formula & system & method & remark & result \\
\hline
an adlayer of CH2CHCH2 on Ni/Si-terminated NiSi(111) & 1.16 nm² cell & RPBE//rev-vdW-DF2 & not checked against measurements; the surface itself rearranges; lies above a mixture of thinner and denser layers in rev-vdW-DF2 & E_form per adsorbate (mean, 4.3 nm⁻², reference states CH4(g), H2(g)) 3.36 eV \\
layer of Cl adatoms on the (111) surface of Rh & 1.01 nm² of surface per periodic cell & RPBE//rev-vdW-DF2 & - & E_form per adsorbate (mean, 8.9 nm⁻², Cl2(g) reference) -1.20 eV; E_form per adsorbate (mean, 10.9 nm⁻², Cl2(g) reference) -0.87 eV; E_form per adsorbate (mean, 11.9 nm⁻², Cl2(g) reference) -0.75 eV \\
Cl adatom layer on the Si-terminated (112) face of tetragonal-phase WSi2 & 1.24 nm² of surface per periodic cell & optB88-vdW//rev-vdW-DF2 & not checked against measurements; the surface itself rearranges; may be far too high, as forms that rebuild the surface were set aside & E_form per adsorbate (mean, 12.9 nm⁻², Cl2(g) reference) -1.54 eV; E_form per adsorbate (mean, 14.5 nm⁻², Cl2(g) reference) -0.88 eV \\
layer of atomically adsorbed chlorine on the Si termination of ZrSi2(021) (axis convention c < a < b) & 0.92 nm² of surface per periodic cell & r2SCAN+rVV10//rev-vdW-DF2 & not checked against measurements; the surface itself rearranges; lies above a mixture of thinner and denser layers in rev-vdW-DF2 & E_form per adsorbate (mean, 7.6 nm⁻², Cl2(g) reference) -2.26 eV \\
CN-covered Si-terminated HfSi(210) surface (cell axes b < c < a) & 1.07 nm² of surface per periodic cell & RPBE//rev-vdW-DF2 & not checked against measurements & ΔEf per adsorbate at θ = 0.9 nm⁻² (ref. CH4(g), NH3(g), H2(g)) 2.55 eV; ΔEf per adsorbate at θ = 1.9 nm⁻² (ref. CH4(g), NH3(g), H2(g)) 2.52 eV; ΔEf per adsorbate at θ = 3.7 nm⁻² (ref. CH4(g), NH3(g), H2(g)) 2.57 eV; ΔEf per adsorbate at θ = 5.6 nm⁻² (ref. CH4(g), NH3(g), H2(g)) 2.76 eV; ΔEf per adsorbate at θ = 13.1 nm⁻² (ref. CH4(g), NH3(g), H2(g)) 3.94 eV \\
overlayer of (CH3)3CN on Si-terminated TaSi2(10-12) & 2.04 nm² of surface per periodic cell & rev-vdW-DF2 & not checked against measurements & ΔEf per adsorbate at θ = 0.5 nm⁻² (ref. CH4(g), NH3(g), H2(g)) 1.52 eV; ΔEf per adsorbate at θ = 1.0 nm⁻² (ref. CH4(g), NH3(g), H2(g)) 1.54 eV; ΔEf per adsorbate at θ = 1.5 nm⁻² (ref. CH4(g), NH3(g), H2(g)) 1.61 eV; ΔEf per adsorbate at θ = 2.0 nm⁻² (ref. CH4(g), NH3(g), H2(g)) 1.62 eV; ΔEf per adsorbate at θ = 2.5 nm⁻² (ref. CH4(g), NH3(g), H2(g)) 1.71 eV; ΔEf per adsorbate at θ = 2.9 nm⁻² (ref. CH4(g), NH3(g), H2(g)) 1.81 eV \\
adsorbed layer of Cl atoms on Hf/N-terminated HfN(100) & 1.03 nm² of surface per periodic cell & r2SCAN+rVV10//rev-vdW-DF2 & not checked against measurements; the program warned about an electronic state & E_form per adsorbate (mean, 1.0 nm⁻², Cl2(g) reference) -3.77 eV; E_form per adsorbate (mean, 1.9 nm⁻², Cl2(g) reference) -3.71 eV; E_form per adsorbate (mean, 3.9 nm⁻², Cl2(g) reference) -3.62 eV; E_form per adsorbate (mean, 4.9 nm⁻², Cl2(g) reference) -3.59 eV; E_form per adsorbate (mean, 6.8 nm⁻², Cl2(g) reference) -3.41 eV; E_form per adsorbate (mean, 7.8 nm⁻², Cl2(g) reference) -3.38 eV \\
layer of adsorbed NH on β-Mo2N(001) with mixed Mo/N termination & 1.08 nm² of surface per periodic cell & r2SCAN+rVV10//rev-vdW-DF2 & not checked against measurements; the surface itself rearranges & E_form per adsorbate (mean, 9.3 nm⁻², reference states NH3(g), H2(g)) -0.08 eV; E_form per adsorbate (mean, 11.1 nm⁻², reference states NH3(g), H2(g)) 0.07 eV \\
CH3C overlayer on Ti5Si3(0001) with both Si and Ti exposed & 1.44 nm² of surface per periodic cell & optB88-vdW//rev-vdW-DF2 & not checked against measurements; its magnetic state may differ from rev-vdW-DF2's & E_form per adsorbate (mean, 4.2 nm⁻², reference states CH4(g), H2(g)) 1.20 eV \\
layer of C adatoms on the (110) surface of W & 1.14 nm² of surface per periodic cell & RPBE//rev-vdW-DF2 & lies above a mixture of thinner and denser layers in rev-vdW-DF2 & E_form per adsorbate (mean, 5.3 nm⁻², reference states CH4(g), H2(g)) 1.17 eV \\
Mo(110) slab with a C2H5 adsorbate layer & 1.12 nm² of surface per periodic cell & RPBE//rev-vdW-DF2 & - & E_form per adsorbate (mean, 0.9 nm⁻², reference states CH4(g), H2(g)) 1.32 eV; E_form per adsorbate (mean, 1.8 nm⁻², reference states CH4(g), H2(g)) 1.35 eV; E_form per adsorbate (mean, 2.7 nm⁻², reference states CH4(g), H2(g)) 1.37 eV; E_form per adsorbate (mean, 3.6 nm⁻², reference states CH4(g), H2(g)) 1.39 eV; E_form per adsorbate (mean, 4.5 nm⁻², reference states CH4(g), H2(g)) 1.53 eV; E_form per adsorbate (mean, 5.3 nm⁻², reference states CH4(g), H2(g)) 1.58 eV \\
adsorbed layer of N atoms on Al/Ir-terminated IrAl(110) & 1.02 nm² of surface per periodic cell & rev-vdW-DF2 & not checked against measurements; the surface itself rearranges & E_form per adsorbate (mean, 5.9 nm⁻², N2(g) reference) 0.16 eV; E_form per adsorbate (mean, 11.7 nm⁻², N2(g) reference) 0.31 eV \\